Calculated properties

near-interfacial O_i defect in an a-Al2O3/a-InGa3Zn2O8 stack, 4.4 Å inward from interface 1 in amorphous InGa3Zn2O8, bonded to 1 In + 2 O at q = +2 and to 1 Ga + 1 In + 1 Zn at q = -2
functional: TASK
remark: one site in one model; the glass itself may hold the carrier; its depth differs with its charge; the same calculation in HSE06 missed its lab check
(+2/+1) charge transition level above the VBM of amorphous InGa3Zn2O8: 0.01 eV

defect complex of C_O and H near the interface of amorphous HfO2 on amorphous InGa3Zn2O8, 1.9 Å into the a-InGa3Zn2O8 from interface 1
functional: DFT-r2SCAN
remark: one site in one model; one charge is only metastable; the glass itself may hold the carrier; the passivant doesn't stay bonded at the defect; includes a wider rearrangement of the stack; an unsure charge correction; its depth differs with its charge; the same calculation in HSE06 missed its lab check
(+7/+5) charge transition level above the VBM of amorphous InGa3Zn2O8: 2.00 eV